Computed values

AgVSb in P4/nmm, tetragonal / r2SCAN / elastic stiffness C11: 129 GPa / elastic stiffness C12: 45.2 GPa / elastic stiffness C13: 42.0 GPa / elastic stiffness C33: 147 GPa / elastic stiffness C44: 11.6 GPa / elastic stiffness C66: 34.9 GPa